DFT results

ScGe2SbSe5 (space group P3m1) by rev-vdW-DF2 => hole effective mass mh* harmonically averaged over directions 0.805 m₀